First-principles data

Ge at an Zr site in a-Ni50Zr50, mean over sites by r²SCAN (remark: this method missed its lab check; a learned potential made the glass; some hops differ from the host atom's; only 1 site gave a value; sites were chosen for an easy hop of the host's atom) -> activation energy of the vacancy hop relative to that of Zr itself (difference in barriers minus vacancy binding) 0.18 eV